DFT results

Crystal, Space group, Method, E_f [eV atom⁻¹]
P2 Ru2 Sc1, I4/mmm, r²SCAN, -1.1
Al3 As2 Ga1 P1 Sb1, Cm, r2SCAN+rVV10, -0.5
As4 Mg2 Pb1 Si1, I-4, GGA-PBEsol, -0.2
Ca1 Cd2 Se4 Zn1, R3m, GGA-PBEsol, -0.8